At the PET-MAD (a learned potential) level, Cu Σ11(113) GB + C (interstitial, site 2) shows a segregation energy per defect of 0.343 eV, a boundary energy of 0.862 J/m² and an excess volume of 0.693 Å. According to PET-MAD (a learned potential), the Ru (10-12) grain boundary with substitutional S at the loose site in a 2-fold supercell has a segregation energy per defect of -0.0357 eV, a boundary energy of 0.722 J/m² and an excess volume of 0.589 Å. According to PET-MAD (a learned potential), a Σ = 13 (510) CSL boundary in copper (second configuration) containing an impurity atom of sulfur in interstice 3 has a segregation energy per defect of -0.616 eV, a boundary energy of 0.735 J/m² and an excess volume of 0.796 Å. According to DFT-r2SCAN, the Cu Σ11(113) grain boundary with O at interstitial sites 1 and 2 (2-fold supercell) has a segregation energy per defect of -0.754 eV, a boundary energy of -0.784 J/m² and an excess volume of 0.875 Å. At the r²SCAN (on a learned potential's structure, coarse mesh) level, a (10-13) grain boundary in Ru with C in hole 1 shows a segregation energy per defect of -1.09 eV. According to PET-MAD (a learned potential), a (20-23) ruthenium grain boundary decorated with O interstitials in voids 1 and 2 and a substitutional O atom on the compressed lattice site has a segregation energy per defect of -1.74 eV, a boundary energy of -1.26 J/m² and an excess volume of 0.846 Å.